When a (11-20) surface slab of LaCuO$_2$ (approx. thickness 8 Å, Y instead of the outermost La) is calculated with HSEsol, the EA is 1.83 eV.

When the (001) surface of HfOS [P213] (11.3 Å film) is calculated with PW91, the EA is 2.97 eV.

We ran DFT (PBE) on the CuPt-ordered In$_2$PAs (11-20) surface (6.3 Å thin film) and found that its EA is 4.51 eV.

When the gallium monoarsenide (110) surface (16.3 Å thin film) is calculated with DFT (PBE), the EA is 4.20 eV. In experiments on it, the electron affinity is 4.05 eV (single crystal, (110) face, cleaved surface).

When a sheet of W2MoS6 [Cm] (2 layers) is calculated with PBE+D3(BJ) (remark: doubtful), the EA is 3.98 eV.

When a freestanding sheet of Hf$_2$Zr$_3$S$_{10}$ is calculated with r2SCAN+D3(BJ), the EA is 5.21 eV.

When the (11-20) surface of Zn2SeTe [R3m] (4.1 Å film) is calculated with DFT (PBEsol), the EA is 3.17 eV.

When the (001) surface of KNaTe [Pnma] (4.7 Å film) is calculated with PBE0@PBE, the EA is 0.90 eV.

We ran DFT (PBEsol) on the (001) surface of galena (PbS) [Fm-3m] (11.8 Å film) and found that its EA is 3.31 eV. In the lab, PbS (Fm-3m) shows an electron affinity of 4.6 eV (300 K).

When the scandium(III) oxide (0001) surface [P-3m1] (11.1 Å thin film) is calculated with DFT (PBEsol), the EA is 3.15 eV.

When a freestanding sheet of In$_4$TeS$_3$ is calculated with HSE06 hybrid DFT (remark: doubtful), the EA is 3.99 eV.

We ran HSE06@PBE on the zinc-blende SiGe (110) surface (d$_{slab}$ = 7.9 Å, hydrogen termination) and found that its EA is 3.08 eV.